Simulation summary

* PdClF (Pc, #7): r2SCAN+rVV10 ρ 5.22 g/cc, energy above the lowest-energy combination of other phases 44 meV per atom, cohesive energy 3.24 eV per atom
* Zn₇Mn₂O₉ (Cm, #8): r2SCAN+U ρ 5.41 g/cc, energy above the lowest-energy combination of other phases 11 meV per atom
* BaFeCrF₇ (C2, #5): r2SCAN ρ 4.76 g/cc, cohesive energy 4.89 eV per atom
* Cs2Si2S5 (R3): r2SCAN+rVV10 ρ 2.81 g/cc, energy above the lowest-energy combination of other phases 46 meV per atom, cohesive energy 4.11 eV per atom
* VMn₂Co₃As₃ (Pmmn, #59): r2SCAN ρ 7.61 g/cc, energy above the lowest-energy combination of other phases 42 meV per atom, cohesive energy 4.10 eV per atom, DOS at the Fermi level 0.43 per eV per atom
* Sc₂Ni₃Ge (P6₃/mmc, #194): r2SCAN ρ 6.68 g/cc, energy above the lowest-energy combination of other phases 9 meV per atom, cohesive energy 4.98 eV per atom, DOS at the Fermi level 0.46 per eV per atom
* tetragonal LaC₂ (I4/mmm, #139): r2SCAN ρ 5.26 g/cc, energy above the lowest-energy combination of other phases -16 meV per atom, cohesive energy 6.71 eV per atom, DOS at the Fermi level 0.33 per eV per atom [measured: density 5.29 g/cm³ (tetragonal, 298 K)]
* Fe(OH)Cl2·H2O (P1): r2SCAN ρ 2.43 g/cc, energy above the lowest-energy combination of other phases 25 meV per atom, cohesive energy 3.60 eV per atom
* SrFe₂O₆ (P3̄1m, #162): PBE ρ 4.33 g/cc, energy above the lowest-energy combination of other phases -113 meV per atom, cohesive energy 4.97 eV per atom
* TaNiOs₂ (Cmcm, #63): r2SCAN ρ 18.40 g/cc, cohesive energy 7.46 eV per atom, DOS at the Fermi level 0.52 per eV per atom
* Ba₂Pt₃Zn₁₄ (R3m, #160), no spin: r2SCAN ρ 9.09 g/cc, cohesive energy 2.55 eV per atom, DOS at the Fermi level 0.38 per eV per atom
* Hg₂NiPdS₄ (C2/c, #15): r2SCAN+rVV10 ρ 7.17 g/cc, energy above the lowest-energy combination of other phases 44 meV per atom, cohesive energy 3.22 eV per atom
* Zn₂Mn₃O₈ (R3̄m, #166): r2SCAN ρ 5.23 g/cc, cohesive energy 4.56 eV per atom [measured: Zn2Mn3O8 (ordered spinel): density 5.06 g/cm³ (X-ray density)]
* Rb₂Pt₃Se₄ (R3̄m, #166): r2SCAN+rVV10 ρ 6.92 g/cc, energy above the lowest-energy combination of other phases 32 meV per atom, cohesive energy 4.17 eV per atom
* Y₂IrSi₃ (P6/mmm, #191): r2SCAN ρ 6.51 g/cc, energy above the lowest-energy combination of other phases -20 meV per atom, cohesive energy 5.90 eV per atom, DOS at the Fermi level 0.38 per eV per atom
* Cs₂HfS₃ (Cmcm, #63): r2SCAN ρ 4.44 g/cc, energy above the lowest-energy combination of other phases -79 meV per atom, cohesive energy 4.54 eV per atom